DFT results

formula  symmetry  system  theory  shear modulus [GPa]  Young's modulus [GPa]
GaMgB6  Cmce  -  r2SCAN+rVV10  123  292
WScO4  Cmmm  -  r2SCAN+U  102  264
AlTb2  P63/mmc  -  PBEsol  25  65
HfZrAl6  I4mm  -  PBEsol  87  207
AlTlO3  Pnma  -  r²SCAN  103  265
Al4CoFe2Mn  P4/mmm  -  r²SCAN  83  205
tolovkite (IrSbS)  P213  -  r2SCAN+rVV10  99  246
Zn3Tl2S4  Ibam  -  r2SCAN+rVV10  16  43
In7NbS2  P-3m1  -  r²SCAN  9  26
BiZn2Y5  I4/mcm  -  r²SCAN  32  82
Sn2InSbO8  C2/c  -  r²SCAN  85  221
InNb5TaSb  Pmm2  -  r²SCAN  45  124
W2Si3O12  R-3c  -  r²SCAN  50  131
Pd3TiO8  Pm  -  r²SCAN  42  109
Sc4Hf2Si6O19N2  C2/m  -  r²SCAN  82  213
LuScPdB3C3Bi  R3  -  r²SCAN  66  165
ScZr4Os5  P4/m  -  r²SCAN  108  277
Cd2Ge2AsP3  C2  -  r²SCAN  37  94
VLiS2  R3m  -  PBEsol  62  150
SnIn2Pt2Li  P63/mmc  -  r²SCAN  30  82.5
K2PrSbS4  P-1  -  r2SCAN+rVV10  20  51
SnSi2O6  C2/c  -  r²SCAN  66  165
GeSbSe  C2/m  -  r2SCAN+rVV10  15  38
MgZr2N3  C2/c  -  PBEsol  159  387
HfTa13C7  P3  -  r²SCAN  156  392
Ba3AlN3  P21/c  -  r²SCAN  25  66
Co8La3  Im-3m  -  r²SCAN  35  93
CdHg2MgTe4  I-42m  -  r2SCAN+rVV10  13  36
Zr3N12Te4  P4/nbm  no spin  r²SCAN  70.1  183
Sc3CuO5  Pbam  -  r2SCAN+U  51  137
CoLiSiO4  P4122  -  r2SCAN+U  115  287
Ti4NbCN4  P63mc  -  r²SCAN  196  481